DFT results

Calculations on a Ga atom (bonded to 4 O; 3.18 Å from the defect) at an O vacancy holding one H (charge -1; as H on metal; the missing O was bonded to 1 In, 1 Ga and 2 Zn; nearest metals Ga at 1.7 Å, Zn at 1.9 Å, In at 2.4 Å, Zn at 2.5 Å and Ga at 3.5 Å) in a-InGaZnO$_{4}$ model prepared by cooling at 3 K/ps with DFT (r2SCAN) (remark: not checked against measurements; a learned potential made the glass; it may ionize in a larger cell; metals trap two of the electrons, and in HSE06 such forms are almost never as stable as charge +1; without the cell's charged background, about 0.2 eV higher per unit of positive charge; with the core hole its sign may differ) yield an initial-state Ga 1s binding energy relative to the average for gallium in the defect-free film of -0.43 eV and a change in the atom's initial-state Ga 1s binding energy on introducing the defect of -0.15 eV.